{"formula": "YSeF (yttrium fluoroselenide)", "sg": "I4/mmm", "xc": "r²SCAN", "heat of formation [eV atom⁻¹]": -3.15}
{"formula": "Li2La2Ti3O10", "sg": "I4/mmm", "xc": "r²SCAN", "ρ_calc [g/cc]": 5.06, "E_compound − E_competing phases [meV/atom]": 15, "cohesive energy E_c [eV atom⁻¹]": 6.50}
{"formula": "MnCoRh2", "sg": "Fm-3m", "xc": "r²SCAN", "atomic volume [Å³ per atom]": 13.4}
{"formula": "Y2Rh3Si2", "sg": "C2/m", "xc": "r²SCAN", "calculated VBM–CBM gap [eV]": 0.00}